DFT results

XeF2 adsorbed on bare Ni(111) (coverage 1.20 per nm², reacted: split into Xe (unbound) and 2 × F (on Ni), 2 Xe-F bonds opened) was studied in vdW-DF2, where its shortest bond length between an F atom of the adsorbate and an Ni atom of the surface equals 2.08 Å.
Within vdW-DF2, SF$_{4}$ on clean NiSi(010) (Pnma setting, b the shortest axis) (associative (non-dissociative) adsorption at 0.89 nm⁻²) (remark: the thin slab distorts; the surface is metastable, as it has a lower form; at best metastable, as a reacted form is lower in r2SCAN+rVV10) is found to have a shortest bond length between an F atom of the adsorbate and an Ni atom of the surface of 2.05 Å.